Calculated properties

We ran HSE06 on Zr2TiNi4Si4 [Imm2] and found that its calculated VBM–CBM gap is 0.00 eV. We ran HSE06+D3 on MgSn2O3 [C2/m] (ε_biax = -1% in the (001) plane) and found that its calculated VBM–CBM gap is 2.29 eV. When Sn3S5Se [R3] is calculated with HSE06, the calculated VBM–CBM gap is 2.09 eV. We ran DD-r2SCANH on C3H12AlN [R3m] (+3.6% biaxial strain in the (11-20) plane, other dimensions held) and found that its calculated VBM–CBM gap is 9.04 eV.